With r2SCAN with a full core hole, we obtain for an O atom (of a hydroxyl; neighbours Ga at 2.02 Å (which has 6 O), Zn at 2.08 Å (4 O); H at 0.987 Å; 0.99 Å from the defect) at interstitial H (charge +1; as a hydroxyl; nearest metals Zn at 2.3 Å, Ga at 2.5 Å, Ga at 2.6 Å, In at 2.6 Å and In at 2.9 Å) in a-In–Ga–Zn–O with cation ratio In:Ga:Zn = 2:1:3 (remark: such values missed their lab check; a learned potential made the glass) an O K-edge XANES onset shift (same atom, with defect minus without) of 1.32 eV and an O K-edge XAS spectral centroid relative to that of the same atom in the absence of the defect of 0.39 eV. Calculations on an O atom (neighbours Ga at 1.91 Å (which has 4 O), Ga at 1.92 Å (4 O), Ga at 1.95 Å (5 O); 1.63 Å from the defect) at an O vacancy (charge +2; the missing O was bonded to 2 Ga and 1 Zn; nearest metals Ga at 1.8 Å, Zn at 2.4 Å, Ga at 2.5 Å, Ga at 3.2 Å and Ga at 3.5 Å) in amorphous GaZnO_x (Ga/Zn = 5/1) with r2SCAN with half a core hole (remark: such values missed their lab check; a learned potential made the glass) yield an O K-edge XANES onset shift (same atom, with defect minus without) of -0.33 eV and an O K-edge XAS spectral centroid relative to that of the same atom in the absence of the defect of -0.20 eV. With r2SCAN with half a core hole, we obtain for an O atom (neighbours In at 2.11 Å (which has 5 O), In at 2.12 Å (6 O), In at 2.13 Å (4 O); 2.41 Å from the defect) at an O vacancy (charge +2; the missing O was bonded to 4 In; nearest metals In at 2.4 Å, In at 2.4 Å, In at 2.6 Å, In at 2.7 Å and In at 3.6 Å) in amorphous In-Zn oxide (In:Zn = 5:1) (remark: such values missed their lab check; a learned potential made the glass) an O K-edge XANES onset shift (same atom, with defect minus without) of -0.54 eV and an O K-edge XAS spectral centroid relative to that of the same atom in the absence of the defect of -0.46 eV. With r2SCAN with a full core hole, we obtain for an O atom (neighbours Zn at 1.94 Å (which has 4 O), Ga at 1.99 Å (4 O), In at 2.10 Å (4 O), Zn at 2.11 Å (5 O); 2.41 Å from the defect) at an O vacancy (charge +2; the missing O was bonded to 1 In, 1 Ga and 1 Zn; nearest metals Zn at 2.5 Å, In at 2.8 Å, Ga at 2.9 Å, Ga at 3.2 Å and Zn at 3.3 Å) in a-In–Ga–Zn–O with cation ratio In:Ga:Zn = 1:2:1 (remark: such values missed their lab check; a learned potential made the glass) an O K-edge XANES onset shift (same atom, with defect minus without) of -0.19 eV and an O K-edge XAS spectral centroid relative to that of the same atom in the absence of the defect of -0.15 eV. With r2SCAN with half a core hole, we obtain for an O atom (neighbours Zn at 1.89 Å (which has 4 O), Zn at 1.96 Å (4 O), In at 2.14 Å (5 O); 2.31 Å from the defect) at an O vacancy (charge +2; the missing O was bonded to 2 In and 2 Zn; nearest metals Zn at 2.3 Å, In at 2.3 Å, In at 2.3 Å, Zn at 2.8 Å and Zn at 3.2 Å) in amorphous In-Ga-Zn oxide (In:Ga:Zn = 1:1:2) (remark: such values missed their lab check; a learned potential made the glass) an O K-edge XANES onset shift (same atom, with defect minus without) of -0.59 eV and an O K-edge XAS spectral centroid relative to that of the same atom in the absence of the defect of -0.11 eV. With r2SCAN with half a core hole, we obtain for an O atom (neighbours Zn at 1.99 Å (which has 4 O), In at 2.16 Å (5 O), In at 2.17 Å (6 O), In at 2.46 Å (3 O); 2.4 Å from the defect) at an O vacancy (charge 0; the missing O was bonded to 3 In and 1 Ga; nearest metals In at 1.4 Å, Ga at 2.1 Å, In at 2.3 Å, In at 2.6 Å and Zn at 3.3 Å) in a-In–Ga–Zn–O with cation ratio In:Ga:Zn = 3:2:1 (remark: such values missed their lab check; a learned potential made the glass; it may ionize in a larger cell) an O K-edge XANES onset shift (same atom, with defect minus without) of -0.17 eV and an O K-edge XAS spectral centroid relative to that of the same atom in the absence of the defect of -0.34 eV. With r2SCAN with a full core hole, we obtain for an O atom (neighbours Zn at 1.81 Å (which has 3 O), Zn at 1.88 Å (4 O), Zn at 2.06 Å (4 O), Zn at 2.07 Å (4 O); 2.76 Å from the defect) at an O vacancy (charge +2; the missing O was bonded to 1 In and 3 Zn; nearest metals Zn at 2.4 Å, In at 2.4 Å, Zn at 2.5 Å, Zn at 2.7 Å and Zn at 2.9 Å) in amorphous InZnO_x (In/Zn = 1/3) (remark: such values missed their lab check; a learned potential made the glass) an O K-edge XANES onset shift (same atom, with defect minus without) of -0.79 eV and an O K-edge XAS spectral centroid relative to that of the same atom in the absence of the defect of -0.11 eV. With r2SCAN with half a core hole, we obtain for an O atom (neighbours Zn at 1.89 Å (which has 4 O), Zn at 1.92 Å (4 O), Zn at 2.00 Å (4 O), Zn at 2.13 Å (3 O); 3.31 Å from the defect) at an O vacancy (charge 0; the missing O was bonded to 1 Ga and 2 Zn; nearest metals Zn at 1.6 Å, Zn at 1.6 Å, Ga at 1.6 Å, Zn at 3.3 Å and Zn at 3.4 Å) in amorphous GaZnO_x (Ga/Zn = 1/2) (remark: such values missed their lab check; a learned potential made the glass) an O K-edge XANES onset shift (same atom, with defect minus without) of 0.29 eV and an O K-edge XAS spectral centroid relative to that of the same atom in the absence of the defect of 0.12 eV. With LAK with a full core hole on r2SCAN geometries, we obtain for an O atom (neighbours Ga at 1.88 Å (which has 4 O), Zn at 1.93 Å (4 O), Zn at 2.08 Å (4 O), Zn at 2.11 Å (4 O); 2.5 Å from the defect) at an O vacancy (charge +2; the missing O was bonded to 1 In, 1 Ga and 2 Zn; nearest metals Zn at 2.1 Å, In at 2.2 Å, Zn at 2.3 Å, Ga at 2.6 Å and Ga at 3.6 Å) in a-InGaZnO4 obtained at a quenching rate of 3 K ps⁻¹ (remark: such values missed their lab check; a learned potential made the glass; includes a lasting rearrangement of the glass) an O K-edge XANES onset shift (same atom, with defect minus without) of -0.17 eV and an O K-edge XAS spectral centroid relative to that of the same atom in the absence of the defect of -0.06 eV. With r2SCAN with half a core hole, we obtain for an O atom (neighbours Zn at 1.98 Å (which has 4 O), Zn at 1.99 Å (4 O), Zn at 2.01 Å (4 O), In at 2.18 Å (3 O); 1.54 Å from the defect) at an O vacancy (charge 0; the missing O was bonded to 1 In, 1 Ga and 2 Zn; nearest metals In at 1.6 Å, Ga at 1.9 Å, Zn at 2.1 Å, Zn at 2.1 Å and Zn at 3.5 Å) in a-In–Ga–Zn–O with cation ratio In:Ga:Zn = 1:3:6 (remark: such values missed their lab check; a learned potential made the glass) an O K-edge XANES onset shift (same atom, with defect minus without) of -0.13 eV and an O K-edge XAS spectral centroid relative to that of the same atom in the absence of the defect of -0.20 eV. Calculations on an O atom (neighbours Ga at 1.80 Å (which has 4 O), Ga at 1.92 Å (4 O), In at 2.22 Å (6 O); 3.12 Å from the defect) at an O vacancy (charge 0; the missing O was bonded to 3 Ga; nearest metals Ga at 1.5 Å, Ga at 1.6 Å, Ga at 2.6 Å, In at 3.1 Å and Ga at 3.4 Å) in amorphous InGaO_x (In/Ga = 1/2) with r2SCAN with half a core hole (remark: such values missed their lab check; a learned potential made the glass) yield an O K-edge XANES onset shift (same atom, with defect minus without) of -0.50 eV and an O K-edge XAS spectral centroid relative to that of the same atom in the absence of the defect of -0.05 eV. With r2SCAN with half a core hole, we obtain for an O atom (of a hydroxyl; neighbours Ga at 1.93 Å (which has 5 O), Ga at 2.11 Å (6 O), In at 2.62 Å (6 O); H at 0.982 Å; 0.98 Å from the defect) at interstitial H (charge +1; as a hydroxyl; nearest metals Ga at 2.4 Å, In at 2.6 Å, Ga at 2.6 Å, In at 2.9 Å and In at 2.9 Å) in a-In–Ga–Zn–O with cation ratio In:Ga:Zn = 3:1:1 (remark: such values missed their lab check; a learned potential made the glass) an O K-edge XANES onset shift (same atom, with defect minus without) of 1.91 eV and an O K-edge XAS spectral centroid relative to that of the same atom in the absence of the defect of 1.09 eV. With r2SCAN with a full core hole, we obtain for an O atom (of a hydroxyl; neighbours Zn at 1.99 Å (which has 5 O), In at 2.25 Å (6 O), In at 2.33 Å (5 O); H at 0.988 Å; 0.99 Å from the defect) at interstitial H (charge +1; as a hydroxyl; nearest metals Zn at 2.5 Å, In at 2.8 Å, In at 2.9 Å, In at 2.9 Å and In at 3.0 Å) in a-In–Ga–Zn–O with cation ratio In:Ga:Zn = 10:1:1 (remark: such values missed their lab check; a learned potential made the glass) an O K-edge XANES onset shift (same atom, with defect minus without) of 2.08 eV and an O K-edge XAS spectral centroid relative to that of the same atom in the absence of the defect of 1.11 eV. Calculations on an O atom (neighbours Zn at 2.04 Å (which has 5 O), In at 2.11 Å (6 O), In at 2.18 Å (3 O), In at 2.23 Å (6 O); 3.4 Å from the defect) at an O vacancy (charge 0; the missing O was bonded to 2 In and 2 Zn; nearest metals In at 1.4 Å, Zn at 1.7 Å, In at 2.6 Å, Zn at 2.7 Å and Zn at 3.0 Å) in amorphous InZnO_x (In/Zn = 1/1) with LAK with a full core hole on r2SCAN geometries (remark: such values missed their lab check; a learned potential made the glass; it may ionize in a larger cell) yield an O K-edge XANES onset shift (same atom, with defect minus without) of -0.22 eV and an O K-edge XAS spectral centroid relative to that of the same atom in the absence of the defect of 0.20 eV. With r2SCAN with a full core hole, we obtain for an O atom (neighbours Ga at 1.90 Å (which has 4 O), Ga at 1.94 Å (4 O), Ga at 2.03 Å (6 O), In at 2.38 Å (6 O); 3.9 Å from the defect) at an O vacancy (charge +2; the missing O was bonded to 3 Ga; nearest metals Ga at 2.2 Å, Ga at 2.2 Å, Ga at 2.8 Å, Ga at 2.9 Å and Ga at 3.5 Å) in amorphous InGaO_x (In/Ga = 1/1) (remark: such values missed their lab check; a learned potential made the glass) an O K-edge XANES onset shift (same atom, with defect minus without) of 0.35 eV and an O K-edge XAS spectral centroid relative to that of the same atom in the absence of the defect of -0.26 eV. Calculations on an O atom (neighbours Zn at 1.90 Å (which has 3 O), Zn at 1.98 Å (4 O), Zn at 2.02 Å (4 O), In at 2.44 Å (6 O); 2.45 Å from the defect) at an O vacancy (charge +2; the missing O was bonded to 4 Zn; nearest metals Zn at 2.0 Å, Zn at 2.1 Å, Zn at 2.3 Å, Zn at 2.5 Å and Zn at 3.3 Å) in amorphous In-Zn oxide (In:Zn = 1:5) with r2SCAN with half a core hole (remark: such values missed their lab check; a learned potential made the glass; includes a lasting rearrangement of the glass) yield an O K-edge XANES onset shift (same atom, with defect minus without) of -0.42 eV and an O K-edge XAS spectral centroid relative to that of the same atom in the absence of the defect of 0.19 eV. With LAK with a full core hole on r2SCAN geometries, we obtain for an O atom (of a hydroxyl; neighbours In at 2.21 Å (which has 6 O), In at 2.25 Å (6 O), In at 2.30 Å (6 O); H at 1.018 Å; 1.02 Å from the defect) at interstitial H (charge +1; as a hydroxyl; nearest metals In at 2.5 Å, In at 2.6 Å, In at 2.6 Å, In at 2.7 Å and Ga at 2.8 Å) in amorphous In-Ga-Zn oxide (In:Ga:Zn = 4:1:1) (remark: such values missed their lab check; a learned potential made the glass) an O K-edge XANES onset shift (same atom, with defect minus without) of 1.84 eV and an O K-edge XAS spectral centroid relative to that of the same atom in the absence of the defect of 1.04 eV. Calculations on an O atom (neighbours Ga at 1.91 Å (which has 4 O), Ga at 1.97 Å (4 O), Ga at 2.09 Å (5 O), Zn at 2.25 Å (4 O); 2.0 Å from the defect) at an O vacancy (charge +2; the missing O was bonded to 2 Ga and 1 Zn; nearest metals Zn at 1.9 Å, Ga at 1.9 Å, Ga at 3.0 Å, Zn at 3.3 Å and Ga at 3.5 Å) in amorphous GaZnO_x (Ga/Zn = 2/1) with r2SCAN with a full core hole (remark: such values missed their lab check; a learned potential made the glass) yield an O K-edge XANES onset shift (same atom, with defect minus without) of -0.91 eV and an O K-edge XAS spectral centroid relative to that of the same atom in the absence of the defect of -0.55 eV. With r2SCAN with a full core hole, we obtain for an O atom (neighbours Ga at 1.90 Å (which has 5 O), In at 2.16 Å (5 O), In at 2.17 Å (6 O); 3.92 Å from the defect) at an O vacancy (charge 0; the missing O was bonded to 1 In and 2 Ga; nearest metals Ga at 1.4 Å, Ga at 1.7 Å, In at 2.3 Å, Ga at 3.5 Å and Zn at 3.6 Å) in amorphous In-Ga-Zn oxide (In:Ga:Zn = 2:3:1) (remark: such values missed their lab check; a learned potential made the glass) an O K-edge XANES onset shift (same atom, with defect minus without) of -0.43 eV and an O K-edge XAS spectral centroid relative to that of the same atom in the absence of the defect of -0.09 eV. With LAK with a full core hole on r2SCAN geometries, we obtain for an O atom (neighbours Ga at 2.02 Å (which has 5 O), Ga at 2.02 Å (5 O), In at 2.11 Å (5 O), In at 2.36 Å (6 O); 3.03 Å from the defect) at an O vacancy (charge 0; the missing O was bonded to 2 In and 2 Ga; nearest metals In at 1.8 Å, Ga at 1.8 Å, In at 2.1 Å, Ga at 2.3 Å and Ga at 3.7 Å) in amorphous InGaO_x (In/Ga = 2/1) (remark: such values missed their lab check; a learned potential made the glass) an O K-edge XANES onset shift (same atom, with defect minus without) of -0.03 eV and an O K-edge XAS spectral centroid relative to that of the same atom in the absence of the defect of 0.19 eV. Calculations on an O atom (of a hydroxyl; neighbours Ga at 2.11 Å (which has 6 O), In at 2.18 Å (6 O), In at 2.51 Å (6 O); H at 1.008 Å; 1.01 Å from the defect) at interstitial H (charge +1; as a hydroxyl; nearest metals Ga at 2.5 Å, In at 2.5 Å, In at 2.6 Å, Ga at 2.7 Å and In at 2.8 Å) in a-In–Ga–Zn–O with cation ratio In:Ga:Zn = 4:2:3 with r2SCAN with half a core hole (remark: such values missed their lab check; a learned potential made the glass) yield an O K-edge XANES onset shift (same atom, with defect minus without) of 1.47 eV and an O K-edge XAS spectral centroid relative to that of the same atom in the absence of the defect of 1.32 eV. Calculations on an O atom (neighbours Ga at 1.90 Å (which has 4 O), Ga at 2.02 Å (5 O), Zn at 2.06 Å (4 O), Zn at 2.12 Å (4 O); 3.36 Å from the defect) at an O vacancy (charge +2; the missing O was bonded to 1 Ga and 2 Zn; nearest metals Zn at 1.8 Å, Zn at 1.8 Å, Ga at 2.9 Å, Zn at 3.1 Å and Zn at 3.5 Å) in amorphous GaZnO_x (Ga/Zn = 1/5) with LAK with a full core hole on r2SCAN geometries (remark: such values missed their lab check; a learned potential made the glass) yield an O K-edge XANES onset shift (same atom, with defect minus without) of -0.11 eV and an O K-edge XAS spectral centroid relative to that of the same atom in the absence of the defect of -0.15 eV. With r2SCAN with half a core hole, we obtain for an O atom (neighbours Zn at 1.99 Å (which has 3 O), Zn at 2.01 Å (4 O), In at 2.14 Å (5 O), In at 2.19 Å (6 O); 3.48 Å from the defect) at an O vacancy (charge +2; the missing O was bonded to 2 In and 1 Zn; nearest metals In at 2.1 Å, Zn at 2.2 Å, In at 2.3 Å, Zn at 2.6 Å and Zn at 3.2 Å) in amorphous InZnO_x (In/Zn = 1/2) (remark: such values missed their lab check; a learned potential made the glass) an O K-edge XANES onset shift (same atom, with defect minus without) of -0.26 eV and an O K-edge XAS spectral centroid relative to that of the same atom in the absence of the defect of -0.02 eV. With LAK with a full core hole on r2SCAN geometries, we obtain for an O atom (of a hydroxyl; neighbours Ga at 1.87 Å (which has 4 O), Ga at 2.06 Å (5 O); H at 0.972 Å; 0.97 Å from the defect) at interstitial H (charge +1; as a hydroxyl; nearest metals Ga at 2.4 Å, Ga at 2.5 Å, Ga at 2.6 Å, Ga at 2.8 Å and Ga at 3.1 Å) in amorphous InGaO_x (In/Ga = 1/5) (remark: such values missed their lab check; a learned potential made the glass; includes a lasting rearrangement of the glass) an O K-edge XANES onset shift (same atom, with defect minus without) of 1.88 eV and an O K-edge XAS spectral centroid relative to that of the same atom in the absence of the defect of 0.89 eV.